Task: estimate the LDA result for a (110) slab of MgNi2Ga (about 8 Å thick) (remark: doubtful).
Answer: density of states within about 0.2 eV of the Fermi level 0.467 states/eV per atom

Q: What does HISS give for the tetragonal Sr2CuOsO6(100) surface (space group I4/m, tetragonal) (8.0 Å film)?
A: The largest spin moment on one atom is 0.630 μB.

Task: estimate the LDA result for the neutral H self-interstitial (H_i) in trigonal K2MgCoH6 (space group P-3, trigonal) (30-atom cell).
Answer: density of states within about 0.4 eV of the Fermi level 0.184 states/eV per atom

Task: estimate the PBEsol result for orthorhombic CsRbAuP (space group Amm2, orthorhombic).
Answer: computed widest gap near the Fermi level 0.618 eV and computed gap between filled and empty levels 0.618 eV

Task: estimate the HISS result for the tetragonal MoGeSi(100) surface (space group P4/nmm, tetragonal) (5.1 Å film).
Answer: work function 4.56 eV

Q: What does MACE-MPA-0 (machine-learned potential) give for the rhombohedral LiN3(11-20) surface (space group R-3m, rhombohedral) (8.1 Å film)?
A: The surface energy is 0.29 J/m².

Task: estimate the HSE06 result for the tetragonal Cs2MgSnTe4(100) surface (space group I-42m, tetragonal) (4.5 Å film).
Answer: computed smallest direct gap 2.417 eV

Task: estimate the HSE06 result for the (100) surface of Rh3NiB2 (space group C2/m) (16.4 Å film) (remark: doubtful: it includes the strain energy of another functional's geometry).
Answer: surface energy 2.43 J/m²

Task: estimate the MS-B86bl result for an Ag-on-Ni substitution (AgNi) (site 3 of 4) in monoclinic Fe3Co2Ni7 (space group Pm, monoclinic) (1 in 14) (remark: doubtful: it includes the strain energy of another functional's geometry).
Answer: substitution energy 1.42 eV

Q: What does r²SCAN+SOC give for monoclinic Hf4Zr3C3N4 (space group Cm, monoclinic)?
A: The density of states within about 0.4 eV of the Fermi level is 0.235 states/eV per atom.

Q: What does PET-OMAD-S (machine-learned potential) give for hexagonal CaCu2Si (space group P6_3/mmc, hexagonal)?
A: The bulk modulus is 66 GPa.

Task: estimate the r²SCAN result for an Al-on-Ga substitution (AlGa) (next to 8 Ga and 4 Hf) in tetragonal HfZrGa6 (space group P4/mmm, tetragonal) (1 in 24).
Answer: density of states within about 0.4 eV of the Fermi level 0.377 states/eV per atom

Task: estimate the r²SCAN result for the (101) surface of BaSr2Sc2O6 (space group I4/mmm) (12.0 Å film).
Answer: ionization potential 4.54 eV

Task: estimate the r²SCAN+D3(BJ) result for the neutral I vacancy (VI) in γ-H4NI (48-atom cell).
Answer: net spin moment of the cell 1 μB and largest spin moment on one atom 0.017 μB

Q: What does HSE06 give for rhombohedral ScMoO2 (space group R-3m, rhombohedral)?
A: The density of states within about 0.2 eV of the Fermi level is 0.359 states/eV per atom and the mean Fermi velocity is 6.248 10⁵ m/s.

Q: What does PBEsol give for SrAgBi (space group F-43m)?
A: The computed band gap is 0.00 eV.

Q: What does HSE06 give for the (0001) surface of MnFe4 (space group R-3m) (12.1 Å film) (remark: doubtful)?
A: The work function is 3.74 eV.

Task: estimate the r²SCAN+rVV10 result for a Fe-on-vanadium substitution (Fe_V) (site 3 of 3) in tetragonal Ta4V3Rh (space group P4/mmm, tetragonal) (1 in 12).
Answer: substitution energy 0.08 eV

Q: What does r²SCAN+D3(BJ) give for monoclinic K2PbSeTe (space group P2_1/m, monoclinic) (remark: doubtful: it includes the strain energy of another functional's geometry)?
A: The energy of formation is -0.99 eV per atom.

Q: What does HSE06 give for tetragonal Co11Pb3Si2 (space group P4/mmm, tetragonal)?
A: The computed band gap is 0.00 eV.

Task: estimate the r²SCAN result for a Ga-on-Sn substitution (GaSn) in trigonal SrSn2 (space group P-3m1, trigonal) (1 in 18).
Answer: substitution energy -0.08 eV

Task: estimate the r²SCAN result for a Lu-on-Ti substitution (LuTi) in AlB2-type TiB2 (space group P6/mmm, hexagonal) (1 in 8).
Answer: density of states within about 0.4 eV of the Fermi level 0.130 states/eV per atom

Task: estimate the r²SCAN result for tetragonal ZrSc2Sn (space group P4/mmm, tetragonal).
Answer: bulk modulus 80 GPa

Task: estimate the HSE06 result for a neutral Zn-on-Al antisite (ZnAl) in orthorhombic Ca5Zn2Al (space group Fmmm, orthorhombic) (32-atom cell, from the pure elements) (remark: doubtful: it includes the strain energy of another functional's geometry).
Answer: defect formation energy 0.23 eV

In the lab, SnS (Pnma) shows an ionisation energy of 4.71 eV (single crystal, 300 K, XPS).
Q: What does r²SCAN give for a free-standing 2D crystal of orthorhombic SnS (space group Cmc2_1, orthorhombic) (5 layers)?
A: The ionization potential is 4.74 eV.

Q: What does MS-B86bl give for a free-standing 2D crystal of monoclinic HfPtSe3Te (space group C2/m, monoclinic) (2 layers)?
A: The density of states within about 0.2 eV of the Fermi level is 0.201 states/eV per atom.

Task: estimate the PET-MAD-S 1.6 (machine-learned potential) result for the tetragonal RhPt5(110) surface (space group P4/mmm, tetragonal) (5.8 Å film).
Answer: surface energy 2.06 J/m²

Task: estimate the PBEsol result for tetragonal MnCo3Ga4 (space group P4/mmm, tetragonal).
Answer: lattice constant a 2.788 Å, lattice constant c 12.12 Å, density 9.001 g/cm³, mean distance to the nearest neighbour 2.470 Å and shortest distance between two atoms 2.448 Å

Task: estimate the HSE06 result for the monoclinic Sc2Fe2CSn2(010) surface (space group C2/m, monoclinic) (8.4 Å film).
Answer: work function 3.85 eV

Task: estimate the PBEsol result for a Zr-on-Sr substitution (ZrSr) in tetragonal Sr2CaInN (space group P4/mmm, tetragonal) (1 in 16) (remark: doubtful).
Answer: substitution energy -1.39 eV

Task: estimate the PBEsol result for trigonal MgLaNi2P2 (space group P-3m1, trigonal).
Answer: lowest optical phonon at the zone centre (negative if imaginary) 117.5 cm⁻¹

Task: estimate the HSE06 result for a Nb-on-Ti substitution (NbTi) in monoclinic TiPt7 (space group C2/m, monoclinic) (1 in 4).
Answer: density of states within about 0.4 eV of the Fermi level 0.597 states/eV per atom